Simulation summary

amorphous InGaZnO4 of low density (5.24 g/cm³), O atom (of a hydroxyl; neighbours In at 2.07 Å (which has 6 O), In at 2.11 Å (6 O); H at 0.977 Å; 0.98 Å from the defect) at an O vacancy holding two H (charge +2; as one H on metal and a hydroxyl; the missing O was bonded to 2 Ga and 2 Zn; nearest metals Ga at 1.8 Å, Ga at 1.9 Å, Zn at 2.6 Å, Zn at 3.4 Å and Zn at 3.6 Å) by LAK on r²SCAN geometries (remark: such values missed their lab check; a learned potential made the glass; includes a lasting rearrangement of the glass; the sign means little, as η is near 1) => quadrupole coupling C_Q of ¹⁷O -6.69 MHz, field-gradient asymmetry η 0.87